crystal & symmetry & case & theory & remark & defect formation energy [eV] \\
\hline
NiAsS & P213 & neutral antisite S on the Ni sublattice (S(Ni)), 24-atom cell, chemical potentials of the pure elements & LDA & doubtful: it includes the strain energy of another functional's geometry & 1.63 \\
LaAlGe & P63/mmc & neutral antisite Al on the Ge sublattice (Al(Ge)), 48-atom cell, chemical potentials of the pure elements & optB88-vdW & doubtful: it includes the strain energy of another functional's geometry & 0.20 \\